We ran r2SCAN meta-GGA on Rh2Si [Pnma, orthorhombic] (Co2Si prototype, b < a < c setting, [010] tensile loading, other stresses relaxed to zero) (remark: past the first instability in r2SCAN) and found that its lateral strain in the [100] direction at 20% elongation is -4.7 %. When BZO [Pm-3m, cubic] (cubic perovskite structure, stretched along [111] with the remaining stresses relaxed to zero) is calculated with r2SCAN meta-GGA (remark: past the first instability in r2SCAN), the lateral strain normal to both the tensile axis and [1-10] at 37.5% elongation is -6.3 %, the lateral strain normal to both the tensile axis and [1-10] at 40% elongation is -6.5 %, the lateral strain normal to both the tensile axis and [1-10] at 42.5% elongation is -6.7 %, the lateral strain normal to both the tensile axis and [1-10] at 45% elongation is -6.8 %, the lateral strain normal to both the tensile axis and [1-10] at 47.5% elongation is -6.9 % and the lateral strain normal to both the tensile axis and [1-10] at 50% elongation is -7.0 %. We ran r2SCAN meta-GGA on niobium mononitride [Fm-3m, cubic] (under [100] uniaxial compressive stress) (remark: in r2SCAN the structure is unstable, or nearly so, even before it's strained) and found that its transverse strain perpendicular to the loading direction and to [010] at 0.8% compressive strain is 0.1 %, its transverse strain perpendicular to the loading direction and to [010] at 2% compressive strain is 0.4 %, its transverse strain perpendicular to the loading direction and to [010] at 4% compressive strain is 0.8 %, its transverse strain perpendicular to the loading direction and to [010] at 6% compressive strain is 1.2 %, its transverse strain perpendicular to the loading direction and to [010] at 8% compressive strain is 1.8 % and its transverse strain perpendicular to the loading direction and to [010] at 10% compressive strain is 2.4 %. When an ordered alloy with Nb substituting for 1 of 16 W atoms in wolfram [Im-3m, cubic] (W15Nb cell in Pm-3m, no net charge, uniaxial-stress tension in [100], other stress components zero) is calculated with r2SCAN meta-GGA, the lateral strain normal to both the tensile axis and [010] at 1% elongation is -0.3 %, the lateral strain normal to both the tensile axis and [010] at 2.5% elongation is -0.6 %, the lateral strain normal to both the tensile axis and [010] at 5% elongation is -1.3 %, the lateral strain normal to both the tensile axis and [010] at 7.5% elongation is -2.0 %, the lateral strain normal to both the tensile axis and [010] at 10% elongation is -2.7 % and the lateral strain normal to both the tensile axis and [010] at 12.5% elongation is -3.5 %. When trimolybdenum silicide [Pm-3n, cubic] (Cr3Si prototype, [100] tensile loading, all other stresses zero) is calculated with r2SCAN meta-GGA, the lateral strain in the [010] direction at 1% elongation is -0.2 %, the lateral strain in the [010] direction at 2.5% elongation is -0.6 %, the lateral strain in the [010] direction at 5% elongation is -1.1 %, the lateral strain in the [010] direction at 7.5% elongation is -1.5 %, the lateral strain in the [010] direction at 10% elongation is -2.0 % and the lateral strain in the [010] direction at 12.5% elongation is -2.4 %. When MoS2 [P63/mmc] (2H polytype, in tension along [0001], other stresses relaxed) is calculated with r2SCAN+rVV10, the lateral strain normal to both the tensile axis and [2-1-10] at 11.3% elongation is -0.1 %, the lateral strain normal to both the tensile axis and [2-1-10] at 11.9% elongation is -0.1 %, the lateral strain normal to both the tensile axis and [2-1-10] at 12.5% elongation is -0.1 %, the lateral strain normal to both the tensile axis and [2-1-10] at 13.1% elongation is -0.1 %, the lateral strain normal to both the tensile axis and [2-1-10] at 13.8% elongation is -0.1 % and the lateral strain normal to both the tensile axis and [2-1-10] at 15% elongation is -0.1 %. When titanium trialuminide [I4/mmm, tetragonal] (D022 structure, [001] tensile loading, all other stress components relaxed to zero) is calculated with r2SCAN meta-GGA (remark: past the first instability in r2SCAN), the lateral strain in the [100] direction at 22.5% elongation is -1.4 %, the lateral strain in the [100] direction at 25% elongation is -1.5 %, the lateral strain in the [100] direction at 27.5% elongation is -1.5 %, the lateral strain in the [100] direction at 30% elongation is -1.5 % and the lateral strain in the [100] direction at 32.5% elongation is -1.6 %. We ran r2SCAN meta-GGA on an ordered alloy with N substituting for 1 of 8 P atoms in indium(III) phosphide [F-43m, cubic] (electrically neutral F-43m cell of In8P7N, tensile test along [111], fully relaxed apart from the imposed strain) (remark: past the peak, where the crystal may have given way) and found that its lateral strain in the [1-10] direction at 10.3% elongation is -1.3 %. We ran r2SCAN meta-GGA on ZnTe [F-43m] (in tension along [100], other stresses relaxed) and found that its lateral strain normal to both the tensile axis and [010] at 15% elongation is -4.1 %, its lateral strain normal to both the tensile axis and [010] at 17.5% elongation is -4.6 %, its lateral strain normal to both the tensile axis and [010] at 20% elongation is -5.0 %, its lateral strain normal to both the tensile axis and [010] at 22.5% elongation is -5.4 %, its lateral strain normal to both the tensile axis and [010] at 25% elongation is -5.7 % and its lateral strain normal to both the tensile axis and [010] at 27.5% elongation is -6.0 %. When TaSi2 [P6222] (C40 structure, in tension along [2-1-10], other stresses relaxed) is calculated with r2SCAN meta-GGA, the lateral strain in the [0001] direction at 1% elongation is -0.2 %, the lateral strain in the [0001] direction at 2.5% elongation is -0.4 %, the lateral strain in the [0001] direction at 5% elongation is -0.8 %, the lateral strain in the [0001] direction at 7.5% elongation is -1.1 %, the lateral strain in the [0001] direction at 10% elongation is -1.5 % and the lateral strain in the [0001] direction at 12.5% elongation is -1.9 %. We ran r2SCAN meta-GGA on zinc(II) sulfide [F-43m, cubic] (stretched along [100], otherwise unconstrained) and found that its lateral strain normal to both the tensile axis and [010] at 1% elongation is -0.4 %, its lateral strain normal to both the tensile axis and [010] at 2.5% elongation is -0.9 %, its lateral strain normal to both the tensile axis and [010] at 5% elongation is -1.8 %, its lateral strain normal to both the tensile axis and [010] at 7.5% elongation is -2.6 %, its lateral strain normal to both the tensile axis and [010] at 10% elongation is -3.3 % and its lateral strain normal to both the tensile axis and [010] at 12.5% elongation is -4.0 %. When barium tin oxide [Pm-3m, cubic] (cubic perovskite structure, stretched along [111] with the remaining stresses relaxed to zero) is calculated with r2SCAN meta-GGA, the lateral strain in the [1-10] direction at 1% elongation is -0.2 %, the lateral strain in the [1-10] direction at 2.5% elongation is -0.6 %, the lateral strain in the [1-10] direction at 5% elongation is -1.1 %, the lateral strain in the [1-10] direction at 7.5% elongation is -1.5 % and the lateral strain in the [1-10] direction at 10% elongation is -1.9 %. We ran r2SCAN meta-GGA on an ordered alloy with Ir substituting for 1 of 8 Ti atoms in titanium mononitride [Fm-3m, cubic] (neutral Ti7IrN8 cell of symmetry Fm-3m, in tension along [100], other stresses relaxed) and found that its lateral strain in the [010] direction at 12.5% elongation is -2.8 %, its lateral strain in the [010] direction at 15% elongation is -3.1 %, its lateral strain in the [010] direction at 17.5% elongation is -3.3 %, its lateral strain in the [010] direction at 20% elongation is -3.5 %, its lateral strain in the [010] direction at 22.5% elongation is -3.8 % and its lateral strain in the [010] direction at 25% elongation is -4.0 %. We ran r2SCAN meta-GGA on CuBe [Pm-3m, cubic] (stretched along [111], otherwise unconstrained) and found that its lateral strain normal to both the tensile axis and [1-10] at 1% elongation is -0.2 %, its lateral strain normal to both the tensile axis and [1-10] at 2.5% elongation is -0.4 %, its lateral strain normal to both the tensile axis and [1-10] at 5% elongation is -0.8 %, its lateral strain normal to both the tensile axis and [1-10] at 7.5% elongation is -1.2 % and its lateral strain normal to both the tensile axis and [1-10] at 10% elongation is -1.7 %. We ran r2SCAN meta-GGA on tantalum trialuminide [I4/mmm, tetragonal] (D022, uniaxial [100] tension under a fixed hydrostatic tension of 2 GPa, all other stress components relaxed, stress and strain taken as increments from the hydrostatic state) (remark: past the first instability in r2SCAN) and found that its lateral strain in the [010] direction at 13.8% elongation is -5.1 %, its lateral strain in the [010] direction at 15% elongation is -6.1 %, its lateral strain in the [010] direction at 15.6% elongation is -6.8 %, its lateral strain in the [010] direction at 16.2% elongation is -8.4 % and its lateral strain in the [010] direction at 17.5% elongation is -19.2 %. We ran r2SCAN meta-GGA on magnesium aluminum oxide [Fd-3m, cubic] (spinel structure, uniaxial tension along [100], other stresses relaxed) (remark: past the first instability in r2SCAN) and found that its lateral strain normal to both the tensile axis and [010] at 17.5% elongation is -4.4 %, its lateral strain normal to both the tensile axis and [010] at 20% elongation is -4.7 %, its lateral strain normal to both the tensile axis and [010] at 22.5% elongation is -5.0 %, its lateral strain normal to both the tensile axis and [010] at 25% elongation is -5.2 % and its lateral strain normal to both the tensile axis and [010] at 27.5% elongation is -5.4 %.